Simulation summary

When TlMo3Te3 (space group P63/m) is calculated with r2SCAN+rVV10, the N(E_F) is 0.061 per eV per atom. When Ca3Sb2 (space group Pnma) is calculated with HSE06, the theoretical direct band gap is 1.43 eV, the bandgap calculated with spin–orbit coupling (SOC) is 1.09 eV and the theoretical spin-orbit-corrected direct band-gap energy is 1.40 eV.